First-principles data

Calculations on high-temperature LaBO3 (110) with r2SCAN+rVV10 (remark: about 0.6 eV less on a face of like energy) yield an ionization potential (semilocal DFT) of 6.35 eV and a CBM depth below vacuum (semi-local functional) of 1.57 eV.